DFT results

Task: estimate the r²SCAN+rVV10 result for the band of the in-plane vibration of H bonded to three Ru (the lower in wavenumber of 2 such; one mode per cell) at the reacting site after the step EtSH → SEt* + H* (EtSH dissociates at a bond to H) on clean (0001) surface of ruthenium (cell covering 1.0 square nanometres) (remark: such values missed their lab check in r2SCAN+rVV10; the product may have lower forms).
Answer: harmonic frequency 763 cm⁻¹ and ν̃_harm with H replaced by ²H 540 cm⁻¹